First-principles data

hexagonal GaN, Sc–N complex (Sc_Ga–Nᵢ)
functional: DFT-HSE06
binding energy Eb for Sc_Ga⁰ + Nᵢ²⁺ ⇌ (Sc_Ga–Nᵢ)²⁺ (positive = bound): 0.34 eV
binding energy Eb for Sc_Ga⁰ + Nᵢ⁺ ⇌ (Sc_Ga–Nᵢ)⁺ (positive = bound): 0.16 eV
binding energy Eb for Sc_Ga⁰ + Nᵢ⁰ ⇌ (Sc_Ga–Nᵢ)⁰ (positive = bound): 0.77 eV
binding energy Eb for Sc_Ga⁰ + Nᵢ⁻ ⇌ (Sc_Ga–Nᵢ)⁻ (positive = bound): 0.97 eV

α-Al2O3 [R-3c], F on O's site next to interstitial H
functional: DFT-r2SCAN
binding energy Eb for F_O⁺ + Hᵢ⁺ ⇌ (F_O–Hᵢ)²⁺ (positive = bound): -0.19 eV
binding energy Eb for F_O⁺ + Hᵢ⁻ ⇌ (F_O–Hᵢ)⁰ (positive = bound): 0.99 eV
binding energy Eb for F_O⁻ + Hᵢ⁻ ⇌ (F_O–Hᵢ)²⁻ (positive = bound): 0.59 eV